Simulation summary

Pb4Se3Te, sheet / HSE06 / computed bandgap 1.6 eV